Computed values

Compound; Space group; System; Functional; Calculated direct band gap [eV]; experimental value
Sn2ZrGeS4Se4; C2; -; SCAN; 1.681; -
Al₃As₆Ga₄P; R3m, no. 160; under 6 GPa; GGA-PBEsol; 1.100; -
Al₄GaN₆Y; P3m1, no. 156; -; GW (G0W0@PBE); 3.649; -
AlGa₂In₃N₆; P3m1, no. 156; -; LAK; 0.937; -
ordered Sn₀.₅Si₀.₅C; P3m1, no. 156; -; HSE06@PBE; 2.620; -
Ge₂O₆SnZr; P4/mmm, no. 123; -; r²SCAN; 1.871; -
ZrO2; P42/nmc; +3% uniaxial strain along [001]; HSE06@PBE; 6.255; ZrO2 (tetragonal, P42/nmc): smallest direct gap = 5.87 eV (film, nanostructure, 5 nm layers in Al2O3 nanolaminate, Al2O3 absorption subtracted, optical transmission and reflection)
AlB₃N₄; P4̄3m, no. 215; -; GW (G0W0@PBE); 5.120; -
ordered Sn₀.₅Ge₀.₅N; Ima2, no. 46; under biaxial strain of +1% in the (001) plane; HSE06@PBE; 2.080; -
TiSiO4; P2; -1.5% uniaxial strain along [001]; GGA-PBEsol; 4.053; -
Ag3SbO3; R3c; -; PBE+D3; 1.966; -
HfZr2SnO8; Pmm2; on the lattice of HfZr2TiO8; HSE; 4.196; -